Computed values

According to Boltzmann equation in PET-MAD, on a structure that the potential relaxed and DFT didn't, HfY₂O₅ (space group Pnma) (temperature: 300) has a mode-averaged relative phonon linewidth ⟨Γ/ω⟩ (MLFF + BTE, 300 K) of 8.99 %.